Calculated properties

Zn7Se4S2Te (Cm); r2SCAN+D3(BJ)-ATM; harmonic average of the effective mass of holes over crystal directions: 0.372 m_0; Zn7Se6Te–Zn7S6Te mixing energy (Imm2 endmembers as reference): 3.213 meV atom⁻¹